the cesium potassium indium chloride CsK2InCl4 (space group P2/m, #10) (on the lattice of RbK2InCl4) was studied in PBEsol, where its lowest optical phonon at the zone centre (negative if imaginary) equals 26.49 cm⁻¹. Within HSE06, the strontium tin telluride SrSn2Te3 (space group P-3m1, #164) is found to have a lowest optical phonon at the zone centre (negative if imaginary) of 26.63 cm⁻¹. intermetallic Co2CuAl (space group Fm-3m, #225) was studied in PBEsol, where its lowest optical phonon at the zone centre (negative if imaginary) equals 208.2 cm⁻¹. the titanium hafnium niobium carbide TiHf2NbC2 (space group Pm, #6) was studied in PBEsol, where its lowest optical phonon at the zone centre (negative if imaginary) equals 129.3 cm⁻¹, its electron-phonon coupling constant λ equals 0.355 and its electrons' mean free path at 300 K equals 5.205 nm.